First-principles data

RPBE predicts that Ru diffusion along the Σ3 (112)[1-10] symmetric tilt grain boundary in fcc Rh (remark: the same calculation in r2SCAN missed its lab check) has an Em of the substitutional Ru–Rh vacancy pair along [1-10] of 1.14 eV, an Em of the substitutional Ru–Rh vacancy pair along [11-1] of 1.13 eV, a migration energy of the Ru interstitial or interstitialcy along [1-10] of 0.79 eV and a migration energy of the Ru interstitial or interstitialcy along [11-1] of 0.79 eV.